DFT results

crystal  system  functional  remark  result
F in place of one Ti atom 4.2 Å below the Si-terminated C49-TiSi2(021) surface  axes a < c < b, F relaxes off the site  BEEF-vdW on rescaled rev-vdW-DF2 geometries  the same calculation in rev-vdW-DF2 missed its lab check on pure metals; the real surface would probably be partly covered by its own adatoms  E_sub (F from HF(g) − ½H2(g), Ti to Ti(s)) 4.77 eV; energy of segregation from the corresponding site 4.5 Å deep to this site (negative if favorable) 0.49 eV
one W atom filling a monovacancy 1.8 Å beneath the Cu(100) surface  -  rev-vdW-DF2  this method missed its lab check on pure metals  substitution energy of W for Cu relative to bulk W and bulk Cu 2.03 eV; energy of segregation from the corresponding site 5.4 Å deep to this site (negative if favorable) 0.01 eV